Calculated properties

amorphous C50H50 at 1.738 g/cm³ / r²SCAN+rVV10 (remark: a learned potential made the glass) / Young's modulus E: 102 GPa / mean coordination number: 3.50 / avg. bond length: 1.488 angstrom / energy of formation from the elements: 0.0744 eV atom⁻¹ / P: 8.1 GPa
a-La0.35Zr0.35Al0.3O1.675 / DFT (r2SCAN) (remark: a learned potential made the glass) / low-frequency dielectric constant: 19.6